First-principles data

When SiTe (space group Cmc21) is calculated with HSE06 hybrid DFT, the calculated least direct gap is 1.08 eV. When a (20-21) slab of MgNi$_{6}$Si$_{4}$ (space group P-6m2, hexagonal) is calculated with the study of adsorption in HSE06 (starting from r2SCAN's structures) (remark: on one of two sides that nearly tie), the adsorption energy of H by HSE06 is -0.80 eV and the adsorption energy of H less that of CO by HSE06 is 0.94 eV. When strontium tin oxide (space group P6$_{3}$/mmc, hexagonal) is calculated with r2SCAN, of the electrons alone, at long wavelengths, the birefringence is 0.051 and the refractive index is 1.939. When CuHg$_{2}$BS$_{4}$ (space group I-4, tetragonal) is calculated with the study of doping limits (r2SCAN+rVV10, against HSE06's band edges), the n-type doping limit below the conduction-band bottom is 0.43 eV and the p-type doping limit above the valence-band top is 0.06 eV. We ran r2SCAN meta-GGA on Ti2Ni3Rh3 (space group Pmmm) and found that its volume is 12.8 Å³/atom. We ran the study of adsorption in HSE06 (starting from r2SCAN+rVV10's structures) on a (001) slab of ordered Hg$_{0.5}$Zn$_{0.5}$Se (space group P-4m2, tetragonal) and found that its adsorption energy of CO by HSE06 is -0.03 eV. When tin(II) sulfate (space group Pnma, orthorhombic) is calculated with r2SCAN+rVV10, the magnetic moment is 0.00 μB/atom. When La$_{3}$Pd$_{4}$ (space group R-3, rhombohedral) is calculated with r2SCAN meta-GGA, the magnetic moment is 0.00 μB/atom. We ran r2SCAN meta-GGA on ZrCr$_{5}$P$_{3}$ (space group P2$_{1}$/m, monoclinic) and found that its formation energy is -0.61 eV/atom. When a (001) slab of Nb$_{5}$Si$_{2}$As (space group I4/mcm, tetragonal) is calculated with r2SCAN+rVV10, the surface energy is 2.42 J/m2. We ran HSE06 hybrid DFT on Ca$_{3}$Mg$_{2}$Au$_{2}$P$_{4}$ (space group P-3m1, trigonal) and found that its formation energy is -1.00 eV/atom. When Hf3TiO8 (space group I-42m) is calculated with DD-r2SCANH with spin-orbit coupling, the excess of the least direct gap over the band gap by DD-r2SCANH is 0.17 eV. We ran r2SCAN meta-GGA on Na$_{2}$Sn$_{2}$Se$_{3}$ (space group I2$_{1}$3, cubic) and found that its density is 4.50 g/cm³, its energy above competing phases is 42 meV/atom and its cohesive energy is 3.11 eV/atom. When U$_{2}$TcN$_{2}$ (space group I4/mmm, tetragonal) is calculated with r2SCAN meta-GGA, the volume is 14.8 Å³/atom. When Cr on Si's site in Mg2GeSiN4 (space group Pmn21) is calculated with the study of a defect (r2SCAN, against HSE06's band edges), the defect's formation energy in mid-gap, under the growth that favours it is 0.61 eV. When BeTe (space group F-43m) is calculated with r2SCAN with spin-orbit coupling, the split-off energy of the valence edge in r2SCAN is 0.931 eV, the spin splitting at the valence edge in r2SCAN is 0.000 meV, the spin splitting at the conduction edge in r2SCAN is 0.000 meV, the linear coefficient of the conduction edge's spin splitting in r2SCAN is 0.01 eV Å and the share of Rashba's pattern in the conduction edge's spins in r2SCAN is 0.00 %.